Computed values

amorphous InGaZnO4 (cooled at 270 K/ps), O atom (bonded to 2 In and 2 Ga at 1.99 to 2.16 Å), defect-free, quenched sample 3
functional: r2SCAN
remark: such values missed their lab check; a learned potential made the glass
¹⁷O quadrupole coupling constant (C_Q): 3.20 MHz
asymmetry parameter of the nuclear quadrupole interaction: 0.72